- praseodymium osmium boride PrOs4B4 [P42/n]: r2SCAN mean Bader basin volume V_Bader of Pr 18.4 Å3, mean Bader basin volume V_Bader of Os 16.4 Å3, mean Bader basin volume V_Bader of B 7.9 Å3
- Ba6P3Br2Cl [P-3m1]: r2SCAN+rVV10 mean Bader basin volume V_Bader of Ba 29.9 Å3, mean Bader basin volume V_Bader of P 43.4 Å3, mean Bader basin volume V_Bader of Br 43.9 Å3, mean Bader basin volume V_Bader of Cl 36.7 Å3
- intermetallic Sc2Mg3In [Fmmm]: r2SCAN mean Bader basin volume V_Bader of Sc 17.6 Å3, mean Bader basin volume V_Bader of Mg 12.5 Å3, mean Bader basin volume V_Bader of In 45.3 Å3
- Sc4SbTe4 [C2/m]: r2SCAN+rVV10 mean Bader basin volume V_Bader of Sc 12.0 Å3, mean Bader basin volume V_Bader of Sb 38.0 Å3, mean Bader basin volume V_Bader of Te 40.4 Å3
- rubidium gadolinium selenide RbGdSe2 [R-3m]: r2SCAN+rVV10 mean Bader basin volume V_Bader of Rb 28.2 Å3, mean Bader basin volume V_Bader of Gd 17.7 Å3, mean Bader basin volume V_Bader of Se 38.5 Å3
- potassium lithium cobalt chloride KLiCoCl4 [P21/m]: r2SCAN+U+rVV10 mean Bader basin volume V_Bader of K 21.4 Å3, mean Bader basin volume V_Bader of Li 3.9 Å3, mean Bader basin volume V_Bader of Co 12.6 Å3, mean Bader basin volume V_Bader of Cl 32.9 Å3
- Sc2HfZn3 [P4/mmm]: r2SCAN mean Bader basin volume V_Bader of Sc 12.2 Å3, mean Bader basin volume V_Bader of Hf 17.2 Å3, mean Bader basin volume V_Bader of Zn 22.5 Å3
- Tl2GeTeO6 [R3]: r2SCAN+rVV10 mean Bader basin volume V_Bader of Tl 30.6 Å3, mean Bader basin volume V_Bader of Ge 6.2 Å3, mean Bader basin volume V_Bader of Te 8.7 Å3, mean Bader basin volume V_Bader of O 14.1 Å3
- palladium silicide PdSi [P4/nmm]: r2SCAN mean Bader basin volume V_Bader of Pd 16.4 Å3, mean Bader basin volume V_Bader of Si 12.0 Å3
- calcium iron tungsten oxide Ca3Fe2W2O12 [R3m]: r2SCAN+U mean Bader basin volume V_Bader of Ca 12.3 Å3, mean Bader basin volume V_Bader of Fe 7.2 Å3, mean Bader basin volume V_Bader of W 8.3 Å3, mean Bader basin volume V_Bader of O 13.6 Å3
- intermetallic Y5ZrPt6 [Immm]: r2SCAN mean Bader basin volume V_Bader of Y 14.6 Å3, mean Bader basin volume V_Bader of Zr 12.9 Å3, mean Bader basin volume V_Bader of Pt 27.3 Å3
- nickel gallium telluride Ni9Ga2Te [P4/mmm]: r2SCAN mean Bader basin volume V_Bader of Ni 11.1 Å3, mean Bader basin volume V_Bader of Ga 11.1 Å3, mean Bader basin volume V_Bader of Te 17.1 Å3
- intermetallic TaNiRhCu [I-4m2]: r2SCAN mean Bader basin volume V_Bader of Ta 12.8 Å3, mean Bader basin volume V_Bader of Ni 12.2 Å3, mean Bader basin volume V_Bader of Rh 16.4 Å3, mean Bader basin volume V_Bader of Cu 11.6 Å3
- SnLi2SiS4 [Cm]: r2SCAN mean Bader basin volume V_Bader of Li 3.9 Å3, mean Bader basin volume V_Bader of Sn 25.8 Å3, mean Bader basin volume V_Bader of Si 5.7 Å3, mean Bader basin volume V_Bader of S 32.2 Å3
- intermetallic YPb3 [Pm-3m]: r2SCAN mean Bader basin volume V_Bader of Y 18.8 Å3, mean Bader basin volume V_Bader of Pb 32.0 Å3
- strontium manganese fluoride SrMnF5 [C2/c]: r2SCAN+U mean Bader basin volume V_Bader of Sr 17.5 Å3, mean Bader basin volume V_Bader of Mn 7.5 Å3, mean Bader basin volume V_Bader of F 15.0 Å3